Simulation summary

At the r2SCAN+rVV10 on r2SCAN geometries level, an extra tungsten atom in amorphous SiOₓ where x = 1.5 (charge state +3, E_F at midgap, averaged over the lowest-energy site of each cell) (remark: not checked against measurements; the glass is a bond-switching model; the glass settled further in some cells; charge or spin leaves the guest in some cells) shows a solution energy with respect to elemental bulk W of 9.62 eV and an incorporation energy relative to an isolated W atom of 1.27 eV.

According to PBEsol on r2SCAN geometries, the Be interstitial in cubic tantalum [Im-3m, No. 229] (remark: not checked against measurements) has a Be defect formation energy (reference: elemental bulk Be) of 2.70 eV.